First-principles data

We ran r²SCAN on r²SCAN+rVV10 geometries on the adsorbed product of the step OH* + MeSO3H → O3SMe* + H2O on surface-hydroxylated bixbyite-structured Y2O3(111) bearing 3.1 bridge-bonded OH per nm² (θ = 0.52 nm⁻²) (remark: the product may have lower forms) and found that its adsorption-induced vacuum level shift ΔE_vac (relative to the surface without adsorbate) is -0.13 eV.
When reacted ClF3 (split into ClF2 (on Hf) and F (on Hf)) on amorphous HfO2 with 6.7 F per nm² (coverage 0.84 per nm²) is calculated with r²SCAN on r²SCAN+rVV10 geometries (remark: one small patch, and a learned potential made the glass; the surface is metastable, as it has a lower form; other products may be lower), the adsorption-induced vacuum level shift ΔE_vac (relative to the surface without adsorbate) is 0.56 eV.
When intact adsorbed Hf(NMe2)4 on pristine AlN(10-10) (θ = 0.59 nm⁻²) is calculated with r²SCAN on r²SCAN+rVV10 geometries (remark: partly dissociated, with a bond stretched by over 18%), the adsorption-induced vacuum level shift ΔE_vac (relative to the surface without adsorbate) is -0.86 eV.
We ran r²SCAN on r²SCAN+rVV10 geometries on reacted SiCl4 (split into Cl3Si (on O) and Cl (on In)) on uncovered (111) face of In2O3 in its bixbyite form (θ = 0.56 nm⁻²) (remark: other products may be lower) and found that its adsorption-induced vacuum level shift ΔE_vac (relative to the surface without adsorbate) is 0.10 eV.
We ran r²SCAN on r²SCAN+rVV10 geometries on reacted HBr (split into Br (on Ga) and H (on O)) on bare (010) face of beta-Ga2O3 (θ = 0.73 nm⁻²) (remark: the surface is metastable, as it has a lower form; other products may be lower) and found that its adsorption-induced vacuum level shift ΔE_vac (relative to the surface without adsorbate) is -0.35 eV.
When reacted SiMe3Cl (split into C2H6ClSi (on C) and CH3 (on C)) on bare diamond(100), with symmetric dimers (2×1) (coverage 0.99 per nm²) is calculated with r²SCAN on r²SCAN+rVV10 geometries (remark: other products may be lower), the adsorption-induced vacuum level shift ΔE_vac (relative to the surface without adsorbate) is -0.74 eV.
We ran r²SCAN on r²SCAN+rVV10 geometries on intact adsorbed InMe3 on hydroxylated MgO(111) surface with 13.1 bridging OH groups per nm² (θ = 1.09 nm⁻²) and found that its adsorption-induced vacuum level shift ΔE_vac (relative to the surface without adsorbate) is 1.53 eV.
When reacted AlMe3 (split into C2H6Al (on O) and C2H6 (with CH3 from the slab, with no bond to the surface)) on SiO2(101) (α-cristobalite, 4.9 OCH3 nm⁻²) (θ = 0.61 nm⁻²) is calculated with r²SCAN on r²SCAN+rVV10 geometries (remark: other products may be lower), the adsorption-induced vacuum level shift ΔE_vac (relative to the surface without adsorbate) is 0.31 eV.
When intact adsorbed Hf(NEtMe)4 on am-Al2O3 with a surface OH concentration of 7.2 per nm² (θ = 0.45 nm⁻²) is calculated with r²SCAN on r²SCAN+rVV10 geometries (remark: one small patch, and a learned potential made the glass; the surface is metastable, as it has a lower form; at best metastable, as a reacted form is lower), the adsorption-induced vacuum level shift ΔE_vac (relative to the surface without adsorbate) is -0.44 eV.
We ran r²SCAN on r²SCAN+rVV10 geometries on intact adsorbed HfCp(NMe2)3 on hydroxylated (-111) surface of monoclinic ZrO2 with 4.5 bridging OH groups per nm² (θ = 0.75 nm⁻²) (remark: partly dissociated, with a bond stretched by over 18%; at best metastable, as a reacted form is lower; a bond of the surface opens) and found that its adsorption-induced vacuum level shift ΔE_vac (relative to the surface without adsorbate) is 0.20 eV.
When reacted AlHMe2 (split into CH4AlCl (with Cl from the slab, on Cl) and CH3 (on Si)) on Si(100)-(2×1), with one Cl on each dimer atom (coverage 0.85 per nm²) is calculated with r²SCAN on r²SCAN+rVV10 geometries (remark: other products may be lower), the adsorption-induced vacuum level shift ΔE_vac (relative to the surface without adsorbate) is 0.30 eV.
When intact adsorbed ZrCp(NMe2)3 on pristine GaAs(110) (θ = 0.74 nm⁻²) is calculated with r²SCAN on r²SCAN+rVV10 geometries, the adsorption-induced vacuum level shift ΔE_vac (relative to the surface without adsorbate) is -1.07 eV.
When intact adsorbed Hf(NMe2)4 on anatase TiO2(001) hydroxylated to 4.7 terminal OH groups/nm² (θ = 0.78 nm⁻²) is calculated with r²SCAN on r²SCAN+rVV10 geometries (remark: the real surface's full reconstruction is left out; at best metastable, as a reacted form is lower), the adsorption-induced vacuum level shift ΔE_vac (relative to the surface without adsorbate) is -0.94 eV.